Computed values

Compound	Symmetry	System	Functional	Remark	Theoretical band gap [eV]	experiment
MgCa2N2	C2/m	-	r²SCAN	-	0.56	-
TiBaP2O8	P-3m1	-	DD-PBE0	-	5.27	TiBaP2O8 (phase not stated): band gap = 3.8 eV (298 K)
Ca4SrO5	C2/m	+1.6% biaxial strain in the (001) plane, other dimensions held	HSE	-	5.11	-
germanium diselenide	I-42d	+3% biaxial strain in the (110) plane, other dimensions held	rVV10	doubtful: it relaxed to a cell whose proportions differ from the given one's by over 8%	1.10	unstrained GeSe2 (amorphous): optical gap = 2.25 eV